DFT results

gaseous OsO3F2⁺, doublet, cation of: difluorotrioxoosmium
functional: ωB97X-D3(BJ)
ZPE: 0.367 eV
lowest normal-mode frequency (harmonic): 101 cm-1
highest harmonic vibrational frequency: 1148 cm-1